Calculations on a neutral missing Ga atom (v$_{\mathrm{Ga}}$) (12-fold site) in ZrFeGa$_{5}$ [#123] (cell size N$_{atoms}$ = 28) with DFT (r2SCAN) yield a density of states within about 0.4 eV of the Fermi level of 0.406 states/eV per atom. Calculations on Zr3RuZn2 [P4/mmm] with LDA (VWN) yield a density of states within about 0.4 eV of the Fermi level of 0.573 states/eV per atom.